Compound & Space group & Theory & Remark & Heat of formation [eV atom⁻¹] & experiment \\
\hline
Fe$_7$Co$_4$Ni$_3$ & Pm, monoclinic & PBE & doubtful: it includes the strain energy of another functional's geometry & 0.01 & - \\
ordered Ga$_{0.5}$Al$_{0.5}$ & Cmmm, orthorhombic & PET-OMAD-S (machine-learned potential) & - & 0.02 & - \\
ordered GeS$_{0.5}$Se$_{0.5}$ & Pmn2$_1$, orthorhombic & LDA & doubtful: it includes the strain energy of another functional's geometry & -0.32 & - \\
Ga$_2$AlP$_3$ & C222$_1$, orthorhombic & PBE & - & -0.49 & - \\
WSnO4 & P4/mmm & PBEsol & doubtful: it includes the strain energy of another functional's geometry & -1.61 & WSnO4 (phase not stated): formation enthalpy -1163 kJ/mol (298 K) \\
ordered Hf$_{0.5}$Zr$_{0.5}$Si$_2$ & F222, orthorhombic & PET-OMAD-S (machine-learned potential) & - & -0.63 & - \\
Ta3MoS5Se3 & Cm & PBE & doubtful: it includes the strain energy of another functional's geometry & -0.95 & - \\
ordered W$_{0.5}$Mo$_{0.5}$Se$_2$ & P2$_1$/m, monoclinic & PBE+D3(BJ) & - & -0.50 & - \\
Li$_6$O$_2$ClI & P4/mmm, tetragonal & r2SCAN & doubtful: it includes the strain energy of another functional's geometry & -1.86 & - \\
TaMoCo$_4$ & F-43m, cubic & PBE & - & -0.09 & - \\
W2Si3C5 & R3m & PET-OMAD-S (machine-learned potential) & - & 0.12 & - \\
WVS4 & No. 164 & r2SCAN & doubtful: it includes the strain energy of another functional's geometry & -0.98 & - \\
La2ScAlO6 & R-3 & PBE & - & -3.41 & - \\
aluminum tantalate & I-4m2, tetragonal & LDA & - & -3.27 & - \\
Pd$_6$GeSi$_2$ & P-62m, hexagonal & r2SCAN & doubtful: it includes the strain energy of another functional's geometry & -0.61 & - \\
Nb$_5$Se$_4$ & I4/m, tetragonal & r2SCAN+rVV10 & doubtful: it includes the strain energy of another functional's geometry & -0.79 & - \\